Crystal	Symmetry	Method	Result	lab value
Eu2PtSbCl	R3m	r2SCAN	crystal density 8.00 g/cm3; E_hull (compound itself excluded from the hull) 81 meV/atom; cohesive energy (E_coh) 4.35 eV atom⁻¹; electronic density of states at the Fermi level N(E_F) 0.37 per eV per atom	-
NbNiB2	Pnma	r2SCAN	crystal density 7.52 g/cm3; E_hull (compound itself excluded from the hull) -51 meV/atom; cohesive energy (E_coh) 6.54 eV atom⁻¹; electronic density of states at the Fermi level N(E_F) 0.23 per eV per atom	-
CaCu4As2	R-3m	r²SCAN+rVV10	crystal density 6.74 g/cm3; E_hull (compound itself excluded from the hull) 17 meV/atom; cohesive energy (E_coh) 3.96 eV atom⁻¹; electronic density of states at the Fermi level N(E_F) 0.19 per eV per atom	-
Cs2Ce(PO4)2	P-3m1	r2SCAN	crystal density 3.73 g/cm3; E_hull (compound itself excluded from the hull) -30 meV/atom; cohesive energy (E_coh) 5.46 eV atom⁻¹	-
KTi2F7	C2/c	r²SCAN+U	crystal density 2.80 g/cm3; E_hull (compound itself excluded from the hull) 13 meV/atom	-
LiCoNi3Si3	R3	PBE	crystal density 6.13 g/cm3; E_hull (compound itself excluded from the hull) -8 meV/atom; cohesive energy (E_coh) 4.86 eV atom⁻¹; electronic density of states at the Fermi level N(E_F) 0.24 per eV per atom	-
ordered MnSe0.5S0.5	Cmc21	r²SCAN+rVV10	crystal density 4.07 g/cm3; cohesive energy (E_coh) 4.11 eV atom⁻¹	-
RbKZnBr4	Cmcm	r2SCAN	crystal density 3.21 g/cm3; E_hull (compound itself excluded from the hull) 26 meV/atom; cohesive energy (E_coh) 2.80 eV atom⁻¹	-
Ba2InBSe5	Pmc21	PBE	crystal density 4.75 g/cm3; E_hull (compound itself excluded from the hull) 10 meV/atom; cohesive energy (E_coh) 3.98 eV atom⁻¹	-
HfSe2S	P21/m	r²SCAN+rVV10	crystal density 6.86 g/cm3; E_hull (compound itself excluded from the hull) -6 meV/atom; cohesive energy (E_coh) 5.06 eV atom⁻¹	-
Li3Fe2O5	C2/m	r²SCAN+U	crystal density 4.11 g/cm3; E_hull (compound itself excluded from the hull) 8 meV/atom	-
CoMoN2	P63/mmc	r2SCAN	crystal density 7.96 g/cm3; cohesive energy (E_coh) 5.34 eV atom⁻¹	-
RhSCl	P3m1	r²SCAN+rVV10	crystal density 4.93 g/cm3; E_hull (compound itself excluded from the hull) -11 meV/atom; cohesive energy (E_coh) 4.19 eV atom⁻¹	-
NaLiTeO4	P2/c	r²SCAN+rVV10	crystal density 4.38 g/cm3; E_hull (compound itself excluded from the hull) 41 meV/atom; cohesive energy (E_coh) 4.00 eV atom⁻¹	-
HfPdGe	P63mc	r2SCAN	crystal density 11.35 g/cm3; E_hull (compound itself excluded from the hull) 83 meV/atom; cohesive energy (E_coh) 5.56 eV atom⁻¹; electronic density of states at the Fermi level N(E_F) 0.24 per eV per atom	-
zircon-type ScPO4	I41/amd	r²SCAN+rVV10	crystal density 3.72 g/cm3; E_hull (compound itself excluded from the hull) -175 meV/atom; cohesive energy (E_coh) 6.42 eV atom⁻¹	density = 3.71 g/cm³ (pretulite, calculated from X-ray cell)
K2RuTaO6	P63/mmc	r2SCAN	crystal density 5.86 g/cm3; cohesive energy (E_coh) 5.47 eV atom⁻¹	-
Sc2SnS	R-3m	PBE	crystal density 4.78 g/cm3; E_hull (compound itself excluded from the hull) 28 meV/atom; cohesive energy (E_coh) 4.86 eV atom⁻¹; electronic density of states at the Fermi level N(E_F) 0.65 per eV per atom	-
CsBeCl3	P31	r²SCAN+rVV10	crystal density 3.09 g/cm3; cohesive energy (E_coh) 3.73 eV atom⁻¹	-
YZnPO	R-3m	r2SCAN	crystal density 5.09 g/cm3; E_hull (compound itself excluded from the hull) -39 meV/atom; cohesive energy (E_coh) 5.04 eV atom⁻¹	-
Na3AcO3	Pm-3m	r2SCAN	crystal density 4.59 g/cm3; E_hull (compound itself excluded from the hull) 41 meV/atom; cohesive energy (E_coh) 4.32 eV atom⁻¹	-
RbK2As7	Cc	r2SCAN	crystal density 3.40 g/cm3; cohesive energy (E_coh) 2.71 eV atom⁻¹	-
KLi2FeO3	Cmcm	r2SCAN	crystal density 3.11 g/cm3; E_hull (compound itself excluded from the hull) 60 meV/atom; cohesive energy (E_coh) 4.27 eV atom⁻¹	-
Ba2MgO3	Immm	r2SCAN	crystal density 5.44 g/cm3; cohesive energy (E_coh) 5.03 eV atom⁻¹	-